Co7Si6Y4 [Im-3m, #229] by DFT (r2SCAN) -> G 87.5 GPa, E-modulus 212 GPa, ν 0.21, density 6.07 g/cc, B 122 GPa, universal elastic anisotropy index 0.23
Ba4MnGa2S6F4 [Cmce] by DFT (r2SCAN) -> G 27.0 GPa, E-modulus 69.3 GPa, ν 0.28, density 4.53 g/cc, B 52.6 GPa, universal elastic anisotropy index 0.17
Ag2MnSbSe4 [Pmn21, #31] by r2SCAN+rVV10 -> G 6.2 GPa, E-modulus 17.8 GPa, ν 0.43, density 5.45 g/cc, B 42.7 GPa, universal elastic anisotropy index 1.1
Ag3Ca4Pt [Pm, #6] by DFT (r2SCAN) -> G 20.2 GPa, E-modulus 52.6 GPa, ν 0.31, density 5.52 g/cc, B 44.2 GPa, universal elastic anisotropy index 0.48